Calculated properties

[PET-MAD-S 1.6 (machine-learned potential)] GaBN2 [Pmc2_1, orthorhombic]: energy relative to the composition-weighted average of GaN and BN in their P63mc forms = 238.6 meV per atom